Computed values

* Cu2Zn (001) surface in Cmcm, 5.5 Å film: PBEsol surface energy 1.59 J/m2
* CdHg4Se4Te (010) surface in Imm2, 9.0 Å film: PBE surface energy 0.13 J/m2
* ScGaO3 (100) surface in C2/m, 12.7 Å film: MACE-MPA-0 (machine-learned potential) surface energy 0.54 J/m2
* zinc tin arsenide (ZnSnAs2) in P3m1, (11-20) face, 4.2 Å film: LDA surface energy 0.56 J/m2
* NbMo (010) surface in Cmmm, 4.6 Å film: PBE surface energy 2.43 J/m2
* MnP-type IrSi in Pnma, (100) surface, 5.5 Å film: PBE (remark: doubtful: it includes the strain energy of another functional's geometry) surface energy 2.52 J/m2
* fcc ruthenium (111) surface, 13.0 Å film: EAM (force field) surface energy 2.67 J/m2
* akimotoite (magnesium metasilicate), (0001) face, 13.7 Å film: r2SCAN surface energy 1.25 J/m2